Task: estimate the ωB97M(2)//PBE0-D3(BJ) result for the gas-phase reaction TaCl3(OH)2 → TaCl2(OH)2 + Cl.
Answer: BDE_298 393.7 kJ mol⁻¹

Q: What does ωB97M(2)//PBE0-D3(BJ) give for the gas-phase reaction SiH3(CF3) → SiH2(CF3) + H?
A: The BDE_298 is 391.6 kJ mol⁻¹.

Q: What does ωB97M-V//PBE0-D3(BJ) give for the gas-phase reaction Hf(NMe2)4(NCMe) → Hf(NMe2)4 + MeCN (NCMe: acetonitrile) (remark: not checked against measurements)?
A: The BDE_298 is 28.0 kJ mol⁻¹, the reaction Gibbs energy, ΔrG, at T = 298 K and p = 1 bar is -16 kJ mol⁻¹, the reaction Gibbs energy, ΔrG, at T = 500 K and p = 1 bar is -48 kJ mol⁻¹ and the reaction Gibbs energy, ΔrG, at T = 700 K and p = 1 bar is -79 kJ mol⁻¹.

Task: estimate the r2SCAN-D4//PBE0-D3(BJ) result for the gas-phase reaction Se(NEtMe)2 → Se(NEtMe) + NEtMe (remark: not checked against measurements).
Answer: BDE_298 149.4 kJ mol⁻¹

Q: What does r2SCAN-D4//PBE0-D3(BJ) give for the gas-phase reaction TeMe(hmds) → TeMe + hmds (hmds: bis(trimethylsilyl)amido) (remark: not checked against measurements; spin-orbit coupling is treated only roughly)?
A: The BDE_298 is 214.8 kJ mol⁻¹.

Task: estimate the ωB97M-V//PBE0-D3(BJ) result for the gas-phase reaction TiCl4(OMe2) → TiCl4 + Me2O (remark: not checked against measurements).
Answer: BDE_298 39.2 kJ mol⁻¹, reaction Gibbs energy, ΔrG, at T = 298 K and p = 1 bar -6 kJ mol⁻¹, reaction Gibbs energy, ΔrG, at T = 500 K and p = 1 bar -37 kJ mol⁻¹ and reaction Gibbs energy, ΔrG, at T = 700 K and p = 1 bar -68 kJ mol⁻¹

Q: What does ωB97M-V//PBE0-D3(BJ) give for the gas-phase reaction B(SiH3)3 → B(SiH3)2 + SiH3 (remark: not checked against measurements)?
A: The BDE_298 is 343.9 kJ mol⁻¹, the reaction Gibbs energy, ΔrG, at T = 298 K and p = 1 bar is 298 kJ mol⁻¹, the reaction Gibbs energy, ΔrG, at T = 500 K and p = 1 bar is 266 kJ mol⁻¹ and the reaction Gibbs energy, ΔrG, at T = 700 K and p = 1 bar is 235 kJ mol⁻¹.

Task: estimate the r2SCAN-D4//PBE0-D3(BJ) result for the gas-phase reaction La(C5Me5)3 → La(C5Me5)2 + C5Me5 (remark: not checked against measurements; the functionals disagree widely).
Answer: BDE_298 261.0 kJ mol⁻¹